{"formula": "Fe3 Ga3 Mn2", "sg": "No. 47", "xc": "r²SCAN", "reflectance at 450 nm [%]": 50, "reflectance at 550 nm [%]": 54, "reflectance at 633 nm [%]": 54, "reflectance at 650 nm [%]": 54}
{"formula": "Mo3 Ni1 Ti4", "sg": "No. 47", "xc": "r²SCAN", "reflectance at 450 nm [%]": 54, "reflectance at 550 nm [%]": 56, "reflectance at 633 nm [%]": 60, "reflectance at 650 nm [%]": 61}
{"formula": "SrCaLa2Ir", "sg": "P4/mmm", "xc": "r²SCAN", "reflectance at 450 nm [%]": 46, "reflectance at 550 nm [%]": 56, "reflectance at 633 nm [%]": 53, "reflectance at 650 nm [%]": 52}
{"formula": "In1 S6 Ti3", "sg": "No. 148", "xc": "r²SCAN", "reflectance at 450 nm [%]": 23, "reflectance at 550 nm [%]": 34, "reflectance at 633 nm [%]": 36, "reflectance at 650 nm [%]": 35}